## Ag₃Hg₂ (#166), spin-paired calculation
r²SCAN results
calculated energy gap: 0.00 eV

## Gd₂Mg₂PdAg₃ (#224)
PBE results
calculated energy gap: 0.00 eV

## LiMnP (#62)
HSE06 results
calculated energy gap: 1.45 eV

## Mg2ZnP2 (Pbcn)
r²SCAN results
calculated energy gap: 0.92 eV

## PtSeS (#156)
HSE06 results
calculated energy gap: 1.25 eV

## LuZnScTe4 (C2/m)
HSE06 results
calculated energy gap: 1.00 eV

## TlBiGeS₄ (#14)
r2SCAN+rVV10 results
calculated energy gap: 1.80 eV

## In₃AlAs₂P₂ (#26)
r2SCAN+rVV10 results
calculated energy gap: 1.22 eV

## Mg₂Ni₄GaSn (#123)
r²SCAN results
calculated energy gap: 0.00 eV

## RbLiY2Te4 (R-3m)
HSE06 results
calculated energy gap: 1.88 eV

## AcHCl₂ (#194)
HSE06 results
calculated energy gap: 5.85 eV

## Ni₅Be₄B (#83)
r²SCAN results
calculated energy gap: 0.00 eV